| Formula | Space group | Method | Result |
|---|---|---|---|
| Sc2Fe3Co | R-3m | r2SCAN | crystal density 6.05 g/cm3; energy relative to competing phases -19 meV per atom; energy of cohesion 4.71 eV per atom; N(E_F) 0.32 per eV per atom |
| Mg2NbN3 | Amm2 | r2SCAN | crystal density 2.81 g/cm3; energy relative to competing phases 359 meV per atom; energy of cohesion 4.92 eV per atom |